Calculated properties

formula & space group & theory & result \\
\hline
La2PdZn3Ge4 & P-4m2 & DFT-r2SCAN & average Bader charge of La 1.53 e; average Bader charge of Pd -0.71 e; average Bader charge of Zn 0.04 e; average Bader charge of Ge -0.62 e \\
YFe3CoB & P6/mmm & DFT-r2SCAN & EFG V$_{zz}$ (Fe) -5.66 ×10²¹ V/m²; iron electric field gradient (EFG) asymmetry parameter 0.80; EFG V$_{zz}$ (Co) -9.33 ×10²¹ V/m²; cobalt electric field gradient (EFG) asymmetry parameter 0.00; magnitude of e²qQ/h at the Co site 94.7 MHz; position of the highest-frequency peak in the cobalt NQR spectrum 20.3 MHz \\
orthorhombic Zr$_4$C$_2$As & #63 & DFT-r2SCAN & calculated E$_g$ 0.0 eV \\
MnPt6Zn & P4/mmm & DFT-r2SCAN & color coordinate L* 82; a* coordinate in CIELAB color space 2; b* (CIELAB color) -7; CIELAB chroma C* 7 \\